First-principles data

Task: estimate the DFT-PBEsol result for SrPdPt4 [P-6m2].
Answer: density ρ 14.78 g/cm³, average nearest-neighbor distance ⟨d_NN⟩ 2.749 Å, a-axis lattice constant 5.383 Å, c 4.362 Å, mean separation ⟨d⟩ between platinum and its 6 closest neighbors 2.681 Å and mean separation ⟨d⟩ between palladium and its 6 closest neighbors 2.677 Å

Task: estimate the PET-MAD-S 1.6 (machine-learned potential) result for YAlIn2 [P4/mmm].
Answer: K_0 61 GPa